Q: What does DFT-r2SCAN give for CoRu3As8 (P2/m, No. 10)?
A: The calculated E_gap is 0.0 eV.

Q: What does DFT-HSE06 give for GeSi3 (P-3m1, No. 164)?
A: The calculated E_gap is 0.4 eV.

Task: estimate the DFT-HSE06 result for CaSc2Se4 (R-3m, No. 166).
Answer: calculated E_gap 2.2 eV

Q: What does evGW0 give for La2Zn2O2Te2Se (I-4m2, No. 119)?
A: The calculated E_gap is 3.4 eV.

Task: estimate the an optimally tuned hybrid result for NaSc8(NH)(NH2)3F20 (Pm).
Answer: calculated E_gap 6.4 eV

Q: What does DFT-HSE06 give for PrCuO2 (P63/mmc) (remark: 4f levels left out)?
A: The calculated E_gap is 3.7 eV.

Task: estimate the G0W0 with spin-orbit coupling result for HfGeO4 (I41/amd).
Answer: calculated E_gap 6.9 eV

Q: What does DFT-HSE06 give for Ca5Al2Si2N8 (Pbcn, No. 60)?
A: The calculated E_gap is 4.0 eV.

Task: estimate the DFT-r2SCAN result for WMo2Fe3Ge3 (P3m1, No. 156).
Answer: calculated E_gap 0.1 eV

Q: What does DFT-HSE06 give for K3Cu3Sb2 (R-3m, No. 166)?
A: The calculated E_gap is 1.8 eV.

Q: What does DFT-r2SCAN give for LiNbCu2 (I-4, No. 82)?
A: The calculated E_gap is 0.0 eV.

Q: What does DFT-HSE06 give for SbB3O6 (P212121, No. 19)?
A: The calculated E_gap is 5.6 eV.

Task: estimate the DFT-HSE06 result for Ga2O3 (Ia-3).
Answer: calculated E_gap 4.3 eV
In the lab, Ga2O3 (C2/m) shows a band gap of 4.9 eV (bulk).

Q: What does DFT-HSE06 give for Cs12HfSiTe2F16 (P4/mmm)?
A: The calculated E_gap is 3.1 eV.

Q: What does DFT-HSE06 give for Na6Ta4O13 (P21)?
A: The calculated E_gap is 3.7 eV.

Task: estimate the DFT-HSE06 result for PbMg7PdSn15O40 (Pm, No. 6).
Answer: calculated E_gap 1.8 eV